First-principles data

Crystal  Space group  Functional  Result
Y-Ir-Zn compound Y₃Ir₇Zn₂  #166  r2SCAN  cell volume per atom 17.3 Å^3/atom
Yb-Co compound Yb₃Co  #62  r2SCAN  N_5d(EF) of Yb in states/(eV·Yb atom) 0.44; N_4f(EF) of Yb in states/(eV·Yb atom) 1.20; N_3d(EF) of Co in states/(eV·Co atom) 0.89
LiInNpCl₆ (lithium indium neptunium chloride)  #163  r2SCAN+U  In quadrupolar coupling constant CQ (absolute value) 28.0 MHz; In NQR frequency ν_NQR (highest line) 4.66 MHz; Cl-site Vzz 4.75 ×10²¹ V/m²; Cl quadrupolar asymmetry parameter ηQ 0.83; Cl quadrupolar coupling constant CQ (absolute value) 9.39 MHz; Cl NQR frequency ν_NQR (highest line) 5.20 MHz
La-Au-Sn compound LaAuSn₂  #11  r2SCAN  elastic modulus c46 8.0 GPa